Formula  Space group  System  Method  Remark  Result
HfZrO4  Pc  La on Hf's site next to a vacancy of O, polar orthorhombic phase, Hf and Zr in alternate (001) planes, charge 0, spin 1/2, on the O site with 2 Hf and 1 Zr at a mean 2.11 Å, about C1 symmetry, nucleus: O with 2 Hf at 2.08 to 2.33 Å and 2 Zr at 2.17 to 2.23 Å, 2.23 Å from the atom with the most spin  PBEsol on HSE06 geometries  the sign means little, as η is near 1  e²qQ/h for ¹⁷O -0.93 MHz
monoclinic hafnia  P2₁/c, No. 14  Li–La defect pair (Liᵢ–La_Hf), charge +2, spin 1, about C1 symmetry, nucleus: O with 3 Hf at 2.11 to 2.26 Å, 1 O at 2.22 Å and 1 Li at 2.26 Å, 2.22 Å from the atom with the most spin  r2SCAN on HSE06 geometries  -  e²qQ/h for ¹⁷O -6.51 MHz; net unpaired spin inside the atomic Voronoi polyhedron 0.400 electrons
hafnon (hafnium silicate)  -  H–P defect pair (Hᵢ–P_Si), charge -1, spin 1/2, about C1 symmetry, nucleus: O with 1 P at 1.73 Å and 2 Hf at 2.09 to 2.12 Å, 1.73 Å from the atom with the most spin  PBEsol on HSE06 geometries  this charge is never the stable one; the sign means little, as η is near 1  e²qQ/h for ¹⁷O -3.47 MHz